DFT results

1. Na3AgHf2Se6 in C2/m, no. 12: HSE06 hybrid DFT calculated VBM–CBM gap 2.0 eV
2. HfGeSe4 in Cmc21, no. 36: r2SCAN+rVV10 elastic tensor component C44 16.4 GPa, elastic tensor component C55 28.3 GPa, elastic tensor component C66 16.7 GPa
3. Rb2Pu(PO4)2 in P-3: r2SCAN shifted to the HSE06 gap refractive index at 589 nm (E ⊥ c) 1.64, refractive index along the c axis at 589 nm 1.65
4. CoNb2Se6 in C2/m: r2SCAN+rVV10 formation energy from the elements -0.7 eV per atom
5. Sc7GeS5 in Cmcm: r2SCAN meta-GGA K0 100 GPa
6. Cd4TeSe3 in Pmm2: r2SCAN+rVV10 avg. Bader charge (Cd) 0.76 e, avg. Bader charge (Te) -0.61 e, avg. Bader charge (Se) -0.81 e
7. YRh2B2 in Fddd, no. 70: r2SCAN meta-GGA elastic tensor component C44 49.4 GPa, elastic tensor component C55 74.0 GPa, elastic tensor component C66 40.7 GPa
8. Au7Sb3 in Immm, no. 71: r2SCAN meta-GGA 450 nm reflectance 76 %, 550 nm reflectance 79 %, 633 nm reflectance 80 %, 650 nm reflectance 80 %